We ran r2SCAN on tetragonal ThMg2Pd5 (I4/mmm) and found that its density is 9.86 g/cm³, its energy above competing phases is 23 meV/atom, its cohesive energy is 4.54 eV/atom and its states at Fermi level is 0.26 per eV per atom. We ran r2SCAN on monoclinic Fe5Ni7 (C2/m) and found that its shear modulus is 67 GPa and its Young's modulus is 179 GPa. When monoclinic La2Ir2Sn (C2/c) is calculated with r2SCAN+rVV10, the formation energy is -0.85 eV/atom. When Cu2ZnSiTe2Se2 (C2) is calculated with HSE06, the theoretical band gap is 1.58 eV. We ran r2SCAN+U on triclinic La16Ni7MnIr8O48 (P-1) and found that its bulk modulus is 165 GPa. When the (210) surface of Sc2SbS (Pnma) is calculated with r2SCAN, the work function is 3.55 eV. When trigonal Mg3HfCu8 (P3m1) is calculated with revTPSS, the formation energy is -0.11 eV/atom. We ran r2SCAN on orthorhombic Ca47NiSn16O16 (Fmm2) and found that its density is 3.81 g/cm³, its energy above competing phases is 28 meV/atom, its cohesive energy is 4.27 eV/atom and its states at Fermi level is 0.10 per eV per atom. We ran r2SCAN on triclinic Sr5Bi3O12 (P-1) and found that its volume is 15.4 Å³/atom. When tetragonal Cu2GaBO4 (I-4) is calculated with r2SCAN, the formation energy is -1.49 eV/atom. When CrVO4-type InPO4 (Cmcm) is calculated with r2SCAN, the formation energy is -2.25 eV/atom. When tetragonal LiHg2AlSe4 (103) (I-4) is calculated with r2SCAN+rVV10, the surface energy is 0.51 J/m2. When rhombohedral K3SmCl6 (R3) is calculated with r2SCAN+rVV10, the bulk modulus is 18 GPa. When tetragonal LaFeNi8Ge4 (I4/mcm) is calculated with r2SCAN, the formation energy is -0.36 eV/atom. We ran r2SCAN on tetragonal Ce2NiAl4Ge2 (I4/mmm) and found that its volume is 19.5 Å³/atom. We ran r2SCAN on monoclinic Zn3Sn4VP16O48 (P2) and found that its formation energy is -2.13 eV/atom.